- Zn3MoN4 in Pmn21: DFT (r2SCAN) average frequency weighted by the Zn partial VDOS 173 cm^-1, average frequency weighted by the Mo partial VDOS 279 cm^-1, average frequency weighted by the N partial VDOS 536 cm^-1
- rhombohedral Ga4B6O15 in R3, at 600 K: DFT (r2SCAN) median phonon group velocity (heat-carrying modes, minimum-κ direction) 2.7 km s⁻¹, median phonon scattering time for heat-carrying modes in the direction of poorest heat conduction 6.4 ps
- tetragonal In2Ir2Sr in I4/mmm: PBEsol + SOC phonon energy at which the cumulative resistivity at 77 K reaches 50% of its total 7.9 meV
- monoclinic Ca4LaO10B3 in Cm, p-type transport: r²SCAN + SOC thermoelectric power at 300 K and a carrier density of 1e+18 cm⁻³ 607 uV/K, thermoelectric power at 300 K and a carrier density of 1e+19 cm⁻³ 409 uV/K, thermoelectric power at 300 K and a carrier density of 1e+20 cm⁻³ 218 uV/K, thermoelectric power at 300 K and a carrier density of 1e+21 cm⁻³ 69 uV/K
- Li6WN4 in P42/nmc, at 300 K: DFT (r2SCAN) lattice contribution to the thermal conductivity 9.3 W/m·K, k_L (no isotope scattering) 9.5 W/m·K, phonon thermal conductivity for a grain size of 100 nm 5.5 W/m·K, lattice thermal diffusivity (D_lat) 3.2 mm²/s, heat capacity at constant volume (C_v) 2.92 MJ/(m³ K), heat-capacity-weighted mean anharmonic linewidth relative to frequency (%) 1.6
- CsCl-type SrTe in Pm-3m: r²SCAN and r²SCAN+rVV10 high-frequency dielectric constant ε_∞ 6.88, ionic dielectric constant 16.8, optical refractive index 2.62, birefringence 0.000, reflectance R (hν < E_g) 0.201, α_e 10.5 Å³ per formula unit; vs experiment: SrTe (Fm-3m): refractive index 2.408 (at 589 nm)
- GaAl4Sb5 in Imm2: HSE06 + SOC thermoelectric power of the undoped crystal at 900 K with density-of-states scattering 238 uV/K
- tetragonal U2Na2SiO8F2 in I4_1/amd, p-type transport: r²SCAN + SOC highest power factor normalised by the relaxation time at 300 K 4.9 ×10¹⁰ W/(m K² s), highest power factor normalised by the relaxation time at 600 K 8.6 ×10¹⁰ W/(m K² s), highest power factor normalised by the relaxation time at 900 K 9.9 ×10¹⁰ W/(m K² s)
- rhombohedral RuPdF6 in R-3: DFT (r2SCAN) F_vib(50 K) 53 meV/atom, F_vib(100 K) 51 meV/atom, F_vib(200 K) 38 meV/atom, F_vib(298 K) 17 meV/atom, F_vib(600 K) -86 meV/atom, F_vib(1000 K) -280 meV/atom
- wolframite-type TaScO4 in P2/c, at 300 K: DFT (r2SCAN) median free path of the heat carriers 42 nm, median phonon group velocity (heat-carrying modes) 2.9 km s⁻¹, median phonon scattering time for heat-carrying modes 13 ps
- AgInSnSe4 in I-4: r²SCAN and r²SCAN+rVV10 (remark: signs depend on the cell's orientation) linear electrooptic coefficient r41 (ionic term) -1.82 pm/V, linear electrooptic coefficient r63 (ionic term) -0.96 pm/V, linear electrooptic coefficient r51 (ionic term) 0.82 pm/V, linear electrooptic coefficient r13 (ionic term) 0.18 pm/V
- orthorhombic PdSr2H4 in Pnma: hybrid DFT (HSE06) high-frequency dielectric constant ε_∞ 5.58, optical refractive index 2.36, birefringence 0.049, reflectance R (hν < E_g) 0.164, α_e 14.6 Å³ per formula unit